Computed values

compound, symmetry, case, method, remark, ⁶⁹Ga isotropic hyperfine coupling [MHz], dipolar hyperfine coupling T(⁶⁹Ga) (A∥ = A_iso + 2T) [MHz]
wurtzite GaN, P6₃mc, "Mn-Li pair (MnGa–LiGa), charge 0, spin 1, about Cs symmetry, nucleus: Ga with 4 N at 1.87 to 2.04 Å, 3.21 Å from the atom with the most spin, mean of 2 alike", r2SCAN on HSE06 geometries, the isotropic part lacks core polarization; in a test radical the isotropic part was over 25% off the all-electron value, 24.8, 1.96